DFT results

r2SCAN gives CdGeLi2Se2Te2 (space group C2) a total-energy difference E − E(ordered Fmm2) of -5.520 meV atom⁻¹.

r2SCAN gives GeSi3Te4Ti2Zr2 (space group Cc) (remark: doubtful: it includes the strain energy of another functional's geometry) a total-energy difference E − E(ordered Fmm2) of 3.294 meV atom⁻¹.

PBEsol gives AlIn3P2Sb2 (space group Amm2) a total-energy difference E − E(ordered Fmm2) of 2.272 meV atom⁻¹.

sX-LDA gives Ag2S2SiTe2Zn (space group C2) (remark: doubtful: it includes the strain energy of another functional's geometry) a total-energy difference E − E(ordered Fmm2) of -6.651 meV atom⁻¹.

LDA predicts that Cu2HgSnS2Se2 (space group Ama2) (remark: doubtful: it includes the strain energy of another functional's geometry) has a total-energy difference E − E(ordered Fmm2) of 12.81 meV atom⁻¹.

r2SCAN predicts that Cu2GeHgSe2Te2 (space group C2) has a total-energy difference E − E(ordered Fmm2) of 0.542 meV atom⁻¹.

PBE0-1/3 predicts that BrCl3Cs2I2Sn (space group Amm2) (remark: doubtful: it includes the strain energy of another functional's geometry) has a total-energy difference E − E(ordered Fmm2) of 5.104 meV atom⁻¹.

PET-MAD-S 1.6 (machine-learned potential) predicts that Ag2Au3CuIn4Sn2 (space group C2) (remark: doubtful: a label or description may not fit the structure that was computed) has a total-energy difference E − E(ordered Fmm2) of 0.142 meV atom⁻¹.

PBEsol gives Ga2In2STe3 (space group Cm) (remark: doubtful: the cells may differ in a second way, such as a distortion that only some of them made, so their differences needn't come from the stated change) a total-energy difference E − E(ordered Fmm2) of 0.517 meV atom⁻¹.

SG4 predicts that Co4Cr3Fe (space group P2/m) (remark: doubtful: it includes the strain energy of another functional's geometry) has a total-energy difference E − E(ordered Fmm2) of 6.483 meV atom⁻¹.

PBEsol gives Ag2CdSe2SiTe2 (space group Cm) a total-energy difference E − E(ordered Fmm2) of -4.034 meV atom⁻¹.

LAK gives Ag2BaMg2Sr (space group Cmcm) (remark: doubtful: it includes the strain energy of another functional's geometry) a total-energy difference E − E(ordered Fmm2) of 0.392 meV atom⁻¹.

LAK predicts that Cd2SeTe3Zn2 (space group Pmm2) (remark: doubtful: it includes the strain energy of another functional's geometry) has a total-energy difference E − E(ordered Fmm2) of 2.780 meV atom⁻¹.

rMS-RPBEl gives Ag2GaSbTe4 (space group Aem2) (remark: doubtful: it includes the strain energy of another functional's geometry) a total-energy difference E − E(ordered Fmm2) of 22.57 meV atom⁻¹.

B3PW91 predicts that HgLi2S2SnTe2 (space group Ama2) (remark: doubtful: it includes the strain energy of another functional's geometry) has a total-energy difference E − E(ordered Fmm2) of 79.19 meV atom⁻¹.

PBEsol gives Ag2HgGeSe2Te2 (space group C2) a total-energy difference E − E(ordered Fmm2) of -3.689 meV atom⁻¹.

r2SCAN gives HgLi2S2Se2Si (space group C2) a total-energy difference E − E(ordered Fmm2) of 2.038 meV atom⁻¹.

CAM-B3LYP gives Na4C4P3N (space group Amm2) (remark: doubtful: it includes the strain energy of another functional's geometry) a total-energy difference E − E(ordered Fmm2) of 0.241 meV atom⁻¹.

HSE06 gives Cs2RbTaS2Se2 (space group P2) a total-energy difference E − E(ordered Fmm2) of -2.459 meV atom⁻¹.

HSE06+D3 gives Zr4N4BrClI2 (space group C2) a total-energy difference E − E(ordered Fmm2) of -9.684 meV atom⁻¹.

HSE06 predicts that Ag2HgSnS2Se2 (space group Amm2) (remark: doubtful: it includes the strain energy of another functional's geometry) has a total-energy difference E − E(ordered Fmm2) of 1.099 meV atom⁻¹.